[B3LYP-D4/C-PCM with no outer waters] aqueous [CrCl₅(H₂O)]²⁻ ion, spin-3/2 octahedral complex: shortest bonded Cr–Cl distance = 2.341 Å, maximum bond length r_max(Cr–Cl) = 2.406 Å, Cr–OH₂ distance = 2.129 Å